Simulation summary

Formula; Case; Functional; Remark; Result
0.5 ML O(3-fold hollow)/Mo(110)-(2×1); "N atom (bonded to 2 C and Hf; one of 2 alike) of intact adsorbed Hf(NMe2)4, coverage 0.89 per nm²"; RPBE ΔSCF on r2SCAN+rVV10 geometries; "not checked against measurements; partly dissociated, with a bond stretched by over 18%; at best metastable, as a reacted form is lower; the hole is probably overscreened in this small cell"; N 1s core-electron binding energy shift (ΔCEBE) from N attached to 2 C and one Hf in an isolated Hf(NMe2)4 molecule after adding the work function of the surface without adsorbate 0.00 eV
amorphous SiO2 with 4.1 OH per nm²; "methoxo(methyl)bis(methylcyclopentadienyl)hafnium adsorbed on a full inhibitor layer of butylphosphonic acid (bound by BuPO3H2 + OH* → PC4H10O3* + H2O; 3.4 per nm²), 1.45 nm² cell"; transition-state theory on optB88-vdW//r2SCAN+rVV10; "not checked against measurements; one patch of a glass that a learned potential made; the slab has a lower form; with estimated vibrations"; "activation energy for molecular desorption from the Arrhenius equation at 250 °C 1.13 eV; log10 k_des (k_des in s⁻¹) for desorption of the intact molecule at 150 °C 5.2; log10 k_des (k_des in s⁻¹) for desorption of the intact molecule at 250 °C 7.8; log10 k_des (k_des in s⁻¹) for desorption of the intact molecule at 350 °C 9.6"
MoO(NH)Cl(ad) → MoO(HCl)N(ad) step on the Mo/N termination of β-Mo2N(001); -; r2SCAN+rVV10//rev-vdW-DF2; the same calculation in rev-vdW-DF2 missed its lab check; barrier height from the adsorbed reactant to the transition state 2.65 eV
θ-TaN(0001), with a full layer of NH in the places of the next N; -; rev-vdW-DF2; an idealized termination; d-band center position of Ta in the first atomic layer, with EF as zero 2.07 eV
electron-induced heterolytic cleavage of gas-phase Bi(SiH3) into the Bi cation and the SiH3 anion; -; ωB97M-V//ωB97X-D3(BJ); "not checked against measurements; an atom's spin-orbit lowering may be too small"; 0 K thermochemical threshold energy 7.84 eV
Zn/Zr co-doped rocksalt AlN with 4.17% Zn and 4.17% Zr on the cation sites; stress-free, one quasi-random Al44Zn2Zr2N48 cell; HSE06 on r2SCAN+rVV10 geometries; not checked against measurements; "valence band offset relative to the wurtzite phase (anion-aligned) 0.62 eV; conduction band minimum relative to that of the wurtzite phase, anion-aligned -0.36 eV"
antiparallel bilayer of ZrS2 on H-MoTe2 sliding from AbA BaC to AbA CbA stacking; sites lettered from the bottom, anions in capitals, strained to a common lattice; DFT (LDA); "not checked against measurements; rough, as the gap is nearly or fully closed"; "change in the electrostatic potential offset (upper vacuum plateau minus lower) -61.5 mV; switchable 2D polarisation (half the magnitude of the change in vertical dipole per unit area) 0.272 pC/m; sliding barrier (out of AbA CbA stacking) 40.92 meV per unit cell; sliding barrier per area (out of AbA CbA stacking) 3.795 meV/Å²; E_barrier for sliding from AbA BaC 6.08 meV per unit cell; peak interlayer shear stress (out of AbA CbA stacking) 787 MPa"
3C-SiC; Ge(Si) defect, neutral, 1e20 defects/cm³; HSE06 (partly with r2SCAN force constants) + T-matrix and Boltzmann transport; "the same calculation in r2SCAN missed its lab check; may not be converged in the phonon mesh"; "kL (T = 200 K) 400 W/m·K; kL (T = 400 K) 209 W/m·K; kL (T = 600 K) 146 W/m·K"
aqueous-phase reaction of NH3 with Si(SiH3)F2-SiH3 (Si cluster model) that breaks the Si-Si bond; 3 further explicit waters, etchant at 1 mol/L, associative path; LC-ωPBE-D3(BJ)/SMD//B3LYP-D4; "this method missed its lab check; in ωB97M-V/SMD it lies below a neighboring minimum, so is no barrier from that side"; ΔG(separated reactants → TS3) at 25 °C with 2 H transfers in TS3 90.5 kJ/mol
gas-phase reaction GeCl3(NHiPr) → GeCl3 + NHiPr; -; a collision-limit estimate on ωB97M-V//PBE0-D3(BJ); not checked against measurements; "log₁₀ of the upper-bound high-pressure-limit rate coefficient in s⁻¹ at 200 °C -16.1; log₁₀ of the upper-bound high-pressure-limit rate coefficient in s⁻¹ at 300 °C -9.8; log₁₀ of the upper-bound high-pressure-limit rate coefficient in s⁻¹ at 400 °C -5.3"
osbornite (TiN); N-vacancy-assisted migration of N-site P, path: the lowest for long-range travel; DFT (r2SCAN); "a rival form or path lies close; not checked against measurements"; "volume of migration, defined as +∂Em/∂p 6.6 Å3; minimum ∂Em/∂ε_biax over orientations, (001) plane, tensile strain positive -280 meV/%; maximum ∂Em/∂ε_biax over orientations, (001) plane, tensile strain positive -146 meV/%; minimum strain derivative of the migration barrier over orientations, uniaxial stress along [100] (tensile strain positive) -115 meV/%; maximum strain derivative of the migration barrier over orientations, uniaxial stress along [100] (tensile strain positive) -5 meV/%"
gas-phase dissociative electron attachment e⁻ + MeSO3H → CH3SO3 + H⁻; parent molecule: methanesulfonic acid; B2GP-PLYP-D3(BJ)//ωB97X-D3(BJ); not checked against measurements; 0 K thermochemical threshold energy 4.03 eV